{"formula": "clean α-Al2O3(0001) surface", "case": "Co atom (in C11H10Co2O5; bonded to 4 C and Co, and to O of the surface) of the adsorbed product of the step CCTBA → CO* + C11H10Co2O5* (CCTBA dissociates at its Co-C bond), coverage 0.73 per nm²", "xc": "r2SCAN+rVV10", "remark": "the product may have lower forms", "shortest bond length Co-C [Å]": 1.74, "longest bond length Co-C [Å]": 1.94, "bond length Co-Co [Å]": 2.52, "bond length Co-O (to the surface) [Å]": 2.18, "height above the adsorbate-free surface's top heavy atom [Å]": 2.1}